Q: What does r2SCAN+rVV10 with HSE06 band edges give for interstitial P in GeAsSe (space group Pnna) (remark: a lower state may be missing; the guest may have taken a host atom's site; a charge may not be stable)?
A: The transition level above valence band (+3/+2) is 0.13 eV, the transition level below conduction band (+3/+2) is 2.14 eV, the transition level above valence band (+2/+1) is 0.62 eV and the transition level below conduction band (+2/+1) is 1.65 eV.

Task: estimate the HISS result for interstitial Cu in alpha-quartz SiO2 (space group P3221) (net spin 1 μB at charge 0 and 0 μB at charge -1, in a metastable form at charge 0) (remark: one charge is never the lowest (negative U); this method missed its lab check).
Answer: transition level above valence band (0/-1) 4.57 eV and transition level below conduction band (0/-1) 4.41 eV

Q: What does DFT-r2SCAN give for P on Ga's site in zinc-blende GaAs (space group F-43m) (net spin 0 μB at charge +2 and 1 μB at charge +1) (remark: this method missed its lab check)?
A: The transition level above valence band (+2/+1) is 0.43 eV and the transition level below conduction band (+2/+1) is 0.53 eV.

Task: estimate the DFT-HSE06 result for boron ad-atom on a single freestanding sheet of 2H-phase WSe2 (remark: the same atoms are lower as another defect; such values missed their lab check).
Answer: transition level above valence band (+1/0) 1.00 eV, transition level below conduction band (+1/0) 1.08 eV and transition level relative to the vacuum level (+1/0) -4.47 eV

Task: estimate the DFT-r2SCAN result for an interstitial Rh atom in α-gallium mononitride (in its lowest form at each charge) (remark: not checked against measurements).
Answer: transition level above valence band (0/-1) 1.97 eV, pressure coefficient of the transition level's height above the valence band (0/-1) 9 meV/GPa and pressure coefficient of the transition level's depth below the conduction band (0/-1) 27 meV/GPa

Q: What does dielectric-dependent range-separated hybrid r2SCAN give for Sn monovacancy in a freestanding 1T-phase SnS2 monolayer (remark: the same atoms are lower as another defect; a charge is only barely stable; such values missed their lab check)?
A: The transition level above valence band (0/-1) is 2.87 eV, the transition level below conduction band (0/-1) is 0.71 eV and the transition level relative to the vacuum level (0/-1) is -5.15 eV.

Q: What does DFT-HSE06 give for 2H-MoTe2 (monolayer, free-standing), defect: CH_Te (remark: such values missed their lab check)?
A: The transition level above valence band (+1/0) is -0.16 eV, the transition level below conduction band (+1/0) is 1.73 eV, the transition level relative to the vacuum level (+1/0) is -5.37 eV, the transition level above valence band (0/-1) is 0.42 eV, the transition level below conduction band (0/-1) is 1.15 eV and the transition level relative to the vacuum level (0/-1) is -4.80 eV.

Task: estimate the dielectric-dependent range-separated hybrid r2SCAN result for O on N's site in free-standing monolayer h-BN (remark: the electrons may not be bound; such values missed their lab check).
Answer: transition level above valence band (0/-1) 8.17 eV and transition level relative to the vacuum level (0/-1) 0.32 eV

Q: What does r2SCAN+rVV10 give for Ti on Pt's site in free-standing monolayer 1T-PtSe2 (remark: such values missed their lab check)?
A: The transition level above valence band (+1/0) is -0.18 eV, the transition level below conduction band (+1/0) is 1.75 eV, the transition level relative to the vacuum level (+1/0) is -6.13 eV, the transition level above valence band (0/-1) is 1.71 eV, the transition level below conduction band (0/-1) is -0.14 eV and the transition level relative to the vacuum level (0/-1) is -4.24 eV.

Task: estimate the r2SCAN with HSE06 band edges result for an interstitial Cl atom in tetragonal magnesium difluoride (remark: a lower state may be missing; the guest may have taken a host atom's site; a charge may not be stable; an unsure finite-size correction; the carriers may be the host's own; the host's gap may be too narrow).
Answer: transition level above valence band (+3/+2) 0.27 eV and transition level below conduction band (+3/+2) 9.20 eV

Task: estimate the DD-r2SCAN result for a P–P defect pair (P_Si–P_Si) in β-trisilicon tetranitride (in its lowest form at each charge) (remark: not checked against measurements).
Answer: transition level above valence band (0/-2) 5.21 eV, pressure coefficient of the transition level's height above the valence band (0/-2) 17 meV/GPa and pressure coefficient of the transition level's depth below the conduction band (0/-2) -3 meV/GPa

Task: estimate the HISS result for a W atom occupying a Si lattice site in 4H-carborundum (on the quasi-cubic site of Si, net spin 1 μB at charge +1 and 2 μB at charge 0) (remark: this method missed its lab check).
Answer: transition level above valence band (+1/0) 1.89 eV and transition level below conduction band (+1/0) 1.80 eV
In the lab, SiC (4H, P63mc) shows a defect level below the conduction band of 1.45 eV (for W, deep donor (+/0), approximate optical photoionization threshold, photo-induced absorption threshold).

Q: What does DFT-HSE06 give for a Si–vacancy defect pair (Si_Zr–Vac_O) in baddeleyite (zirconium(IV) oxide) (in its lowest form at each charge) (remark: its two charges lie on unlike sites or axes; not checked against measurements)?
A: The transition level above valence band (+2/0) is 4.10 eV, the pressure coefficient of the transition level's height above the valence band (+2/0) is 12 meV/GPa and the pressure coefficient of the transition level's depth below the conduction band (+2/0) is -15 meV/GPa.

Task: estimate the r2SCAN+rVV10 + SOC result for substitutional carbon on the sulfur sublattice of an unsupported 2H-MoS2 monolayer at 2% tensile biaxial strain (remark: such values missed their lab check).
Answer: transition level above valence band (0/-1) 1.17 eV, transition level below conduction band (0/-1) 0.12 eV and transition level relative to the vacuum level (0/-1) -4.85 eV

Q: What does r2SCAN with HSE06 band edges give for an interstitial Na atom in red copper oxide (Cu2O) (space group Pn-3m) (remark: a lower state may be missing; spin-orbit coupling matters here, and is left out; the carriers probably lie mostly on the host's atoms)?
A: The transition level above valence band (+1/0) is 1.47 eV and the transition level below conduction band (+1/0) is 0.56 eV.

Q: What does DD-RSH-CAM give for an interstitial B atom in hexagonal cadmium(II) selenide (remark: a lower state may be missing; spin-orbit coupling matters here, and is left out; this method missed its lab check)?
A: The transition level above valence band (+3/+1) is 1.38 eV, the transition level below conduction band (+3/+1) is 0.72 eV, the transition level above valence band (+1/0) is 1.96 eV and the transition level below conduction band (+1/0) is 0.14 eV.

Q: What does r2SCAN+rVV10 give for substitutional C on the Cl site in freestanding BiOCl monolayer (remark: the same atoms are lower as another defect; such values missed their lab check)?
A: The transition level above valence band (+2/-2) is 2.38 eV, the transition level below conduction band (+2/-2) is 0.82 eV and the transition level relative to the vacuum level (+2/-2) is -5.33 eV.

Task: estimate the DFT-r2SCAN result for Cu interstitial in a-Na2Si2O5 (mean over cells' lowest sites) (remark: not checked against measurements; a learned potential made the glass).
Answer: transition level above valence band (+2/+1) 0.93 eV and transition level above valence band (+1/-1) 3.42 eV

Task: estimate the DFT-HSE06 result for a Sr atom occupying a Si lattice site in zinc-blende GeSi (remark: a charge may not be stable; not converged with the cell's size).
Answer: transition level above valence band (-1/-2) 0.81 eV and transition level below conduction band (-1/-2) 0.28 eV

Task: estimate the G0W0@r2SCAN + r2SCAN+rVV10 relaxation energies result for a P atom occupying a Ga lattice site in cubic gallium(III) antimonide (remark: an unsure finite-size correction; spin-orbit coupling matters here, and is left out; not converged with the cell's size; not checked against measurements).
Answer: transition level above valence band (+1/0) 0.54 eV

Q: What does DFT-HSE06 give for adsorbed Cl atom (Cl_ad) on free-standing monolayer 1T-HfS2 (remark: such values missed their lab check)?
A: The transition level above valence band (+1/-1) is 0.96 eV, the transition level below conduction band (+1/-1) is 1.23 eV and the transition level relative to the vacuum level (+1/-1) is -6.10 eV.

Q: What does DFT-HSE06 give for a La atom occupying a Sc lattice site in Al7ScN8 (space group Cm) (an ordered alloy) (remark: less sure for a partly filled d or f shell; the host's gap may be too narrow)?
A: The transition level above valence band (+1/0) is 0.96 eV and the transition level below conduction band (+1/0) is 4.42 eV.

Task: estimate the DFT-r2SCAN result for an O atom occupying a P lattice site in zinc-blende gallium monophosphide (space group F-43m) (net spin 1 μB at charge 0 and 0 μB at charge -1) (remark: this method missed its lab check).
Answer: transition level above valence band (0/-1) 1.21 eV and transition level below conduction band (0/-1) 0.64 eV

Task: estimate the DFT-HSE06 result for B on Si's site next to interstitial Ni in diamond cubic Si (space group Fd-3m) (net spin 1 μB at charge 0 and 0 μB at charge -1).
Answer: transition level above valence band (0/-1) 0.55 eV and transition level below conduction band (0/-1) 0.59 eV